First-principles data

compound & symmetry & system & theory & remark & result \\
\hline
monoclinic hafnium oxide & No. 14 & carbon at the oxygen position, on the O site with 3 Hf neighbours at a mean 2.08 Å, net spin 1 μB at charge +5 and 0 μB at charge +4 & DFT (r2SCAN) & it has rearranged away from the named sites; one charge is never the lowest (negative U); this method missed its lab check & transition level above valence band (+5/+4) 0.57 eV; transition level below conduction band (+5/+4) 4.02 eV \\
a-InGaZnO4 (cooling rate 3 K/ps) & - & O atom (bonded to 2 In, 1 Ga and 1 Zn; 3.22 Å from the defect) at interstitial H (charge -1; as a hydroxyl; nearest metals Ga at 2.4 Å, In at 2.5 Å, In at 2.8 Å, In at 3.2 Å and Zn at 3.3 Å) & HSE06 on r²SCAN geometries & such values missed their lab check; a learned potential made the glass; it may ionize in a larger cell; metals trap two of the electrons, and in HSE06 such forms are almost never as stable as charge +1; includes a lasting rearrangement of the glass; the sign means little, as η is near 1 & quadrupole coupling C_Q of ¹⁷O 2.07 MHz \\